- amorphous SiO2 with 4.1 OH/nm², reaction O-H* + Hf(NMe2)4 → O-Hf(NMe2)3* + HNMe2 (Hf(NMe2)4 = tetrakis(dimethylamido)hafnium) at a full inhibitor layer of 2,2,6,6-tetramethyl-3,5-heptanedione (enol) (bound by Hthd + OH* → C11H19O2* + H2O; 1.4 per nm²), supercell area 1.45 nm², p_gas = 10 Pa: transition-state theory on HSE06-D3(BJ)//r²SCAN+rVV10 (remark: not checked against measurements; from a constrained structure, not a true saddle; one patch of a glass that a learned potential made; the reference layer relaxed to a lower form; the slab has a lower form; with estimated vibrations) Arrhenius parameter Ea for the rate constant from the adsorbed state at 250 °C 1.26 eV, log10 of the first-order rate constant for reaction of the adsorbed species, in s⁻¹, at 250 °C -2.2, log10 of the backward rate constant (s⁻¹) at 250 °C 4.8, log10 of the probability of reaction per gas-surface collision at 250 °C -13.8